Calculated properties

orthorhombic Au3 Cr3 Pt2 (Cmmm) was studied in GGA-PBEsol (remark: not the ground state; doubtful: it relaxed to a cell whose proportions differ from the given one's by over 8%), where its magnetic moment per atom equals 1.41 Bohr magnetons per atom.
A (11-20) slab of trigonal Cr1 F6 Mg1 (P312) (7.2 Å film) was studied in HSE, where its magnetic moment per atom equals 0.25 Bohr magnetons per atom.
Within PBEsol+U, triclinic Ag1 O6 V2 (P-1) is found to have a magnetic moment per atom of 0.11 Bohr magnetons per atom.
A (1 1 0) slab of tetragonal Al5 Co2 Cu1 Ru2 (P4/mmm) (4.2 Å film) was studied in GGA-PBEsol (remark: doubtful), where its magnetic moment per atom equals 0.13 Bohr magnetons per atom.
A (1 1 0) slab of monoclinic Co2 Ni7 Pt2 (C2/m) (9.7 Å film) was studied in optPBE-vdW, where its magnetic moment per atom equals 0.81 Bohr magnetons per atom.
tetragonal Al1 Cr1 Fe2 (P4/mmm) was studied in GGA-PBEsol, where its magnetic moment per atom equals 0.00 Bohr magnetons per atom. When Al1 Cr1 Fe2 (L21, Fm-3m) is measured, the saturation moment per atom is 0.417 μB (4.2 K).
Within WC, a (1 1 0) slab of tetragonal Cr1 Nb2 Ru1 (P4/mmm) (6.6 Å film) is found to have a magnetic moment per atom of 0.35 Bohr magnetons per atom.
The (100) surface of BaMnFeAs2 (I-4m2) (5.9 Å film) was studied in GGA-PBEsol, where its magnetic moment per atom equals 0.91 Bohr magnetons per atom.
trigonal Co8 Ni4 Pd1 Pt3 (P3m1) was studied in HSE, where its magnetic moment per atom equals 1.30 Bohr magnetons per atom.
A (0 0 1) slab of orthorhombic Mn1 Pt6 Ti5 (Immm) (11.8 Å film) was studied in r²SCAN (remark: doubtful), where its magnetic moment per atom equals 0.57 Bohr magnetons per atom.
Within DFT-LDA, a (0001) film of Pt2Cu (about 13 Å thick, with Ni for the outermost Pt) is found to have a magnetic moment per atom of 0.21 Bohr magnetons per atom.
A (11-20) slab of rhombohedral Ba1 F6 V1 (R-3m) (3.7 Å film) was studied in GGA-PBEsol, where its magnetic moment per atom equals 0.12 Bohr magnetons per atom.
A (1 0 1) slab of tetragonal Co4 Ir3 (I4/mmm) (7.9 Å film) was studied in GGA-PBEsol, where its magnetic moment per atom equals 0.97 Bohr magnetons per atom.
monoclinic O8 Rh1 S1 Se1 (Cm) was studied in rev-vdW-DF2, where its magnetic moment per atom equals 0.09 Bohr magnetons per atom.
Within r²SCAN+rVV10, a (1 0 0) slab of monoclinic Co2 Ni4 Pt3 (C2/m) (10.4 Å film) is found to have a magnetic moment per atom of 0.96 Bohr magnetons per atom.
Within HISS, a (001) slab of Co1 Fe1 Ni1 (about 11 Å thick (on the ordered crystal's own axes), with Cu for the outermost Fe) is found to have a magnetic moment per atom of 1.59 Bohr magnetons per atom.